compound & theory & remark & energy barrier for migration of the pair formed by Hf on a Ru site and a Ru vacancy [eV] \\
\hline
Hf diffusion in bulk hcp Ru & DFT (PBEsol) & the same calculation in r2SCAN missed its lab check & 2.42 \\